## Ge$_2$HfO$_7$Sr (C2), absolute temperature 600 K
r²SCAN results
cubic anharmonicity of the forces at classical thermal amplitudes as a percentage of the harmonic term: 21
percentage contribution of four-phonon processes to the scattering of heat-carrying phonons: 25
wave-like tunneling share of κ$_L$ in percent: 30

## SrYScTe4 (P2/m), electrons
HSE06 + spin-orbit coupling results
peak relaxation-time-normalized power factor at 300 K with S at least 100 μV K⁻¹ in absolute value: 6.6 ×10¹⁰ W/(m K² s)

## AuLaOSe (Cmme)
r²SCAN results
√⟨u_a²⟩ of La at 298 K: 0.076 Å
rms displacement u$_{rms}$ of La along [010] at T = 298 K: 0.076 Å
rms displacement of La along c at 298 K: 0.086 Å
√⟨u_a²⟩ of Au at 298 K: 0.115 Å
rms displacement u$_{rms}$ of Au along [010] at T = 298 K: 0.119 Å
rms displacement of Au along c at 298 K: 0.114 Å

## cotunnite (PbCl2) (Pnma)
r2SCAN and r2SCAN+rVV10 results
highest polar LO phonon frequency: 226 1/cm